Simulation summary

At the DD-PBE0 on HSE06 geometries level, the C_N–Ti_Al complex in 2H-aluminum nitride (charge -1, spin 1/2, about Cs symmetry, nucleus: Ti with 1 C at 1.93 Å and 3 N at 2.02 to 2.10 Å, part of the defect and with the most spin) (remark: transition-metal guests' couplings missed their lab check; the orbital term is left out, and may be large) shows an axial component of the ⁴⁷Ti hyperfine tensor, (A∥ − a_iso)/2 of 15.3 MHz.

At the r2SCAN on HSE06 geometries level, Mg on Si's site next to Ti on Si's site in 4H-SiC (P63mc) (4H polytype, charge 0, spin 1, on the quasi-cubic site of Si and the quasi-cubic site of Si, about C1 symmetry, nucleus: Ti with 4 C at 1.91 to 2.03 Å, part of the defect, 4.98 Å from the atom with the most spin) (remark: transition-metal guests' couplings missed their lab check; the ground state is unsure; the orbital term is left out, and may be large; in a test radical the isotropic part was over 25% off the all-electron value) shows an axial component of the ⁴⁷Ti hyperfine tensor, (A∥ − a_iso)/2 of 0.25 MHz.

According to r2SCAN on HSE06 geometries, the point defect Ti_Zr in monoclinic zirconium dioxide (charge -1, spin 1/2, about C1 symmetry, nucleus: Ti with 7 O at 2.03 to 2.34 Å, part of the defect and with the most spin) (remark: transition-metal guests' couplings missed their lab check; the orbital term is left out, and may be large; in a test radical the isotropic part was over 25% off the all-electron value) has an axial component of the ⁴⁷Ti hyperfine tensor, (A∥ − a_iso)/2 of 15.5 MHz.

At the hybrid DFT (HSE06) level, the Ti_Mg–V_O complex in magnesia (MgO) (No. 225) (charge -1, spin 3/2, about C4v symmetry, nucleus: Ti with 5 O at 2.23 to 2.36 Å, part of the defect and with the most spin) (remark: transition-metal guests' couplings missed their lab check; the orbital term is left out, and may be large) shows an axial component of the ⁴⁷Ti hyperfine tensor, (A∥ − a_iso)/2 of 1.17 MHz.

According to PBEsol on HSE06 geometries, the Lu_Hf–Ti_Hf complex in monoclinic hafnia (No. 14) (charge +1, spin 1, about C1 symmetry, nucleus: Ti with 7 O at 1.82 to 2.22 Å, part of the defect, 2.08 Å from the atom with the most spin) (remark: transition-metal guests' couplings missed their lab check; the orbital term is left out, and may be large) has an axial component of the ⁴⁷Ti hyperfine tensor, (A∥ − a_iso)/2 of -0.07 MHz.